According to RPBE, iodine incorporated on the sulfur sublattice in a sheet of HfSSe (with 25% iodine) (remark: doubtful) has a work function of 4.36 eV.
At the revPBE+D3(BJ) level, the gold(111) surface (11.8 Å thick) shows a work function of 5.09 eV. Experiment gives it a work function of 5.3 eV (single crystal, (111) face).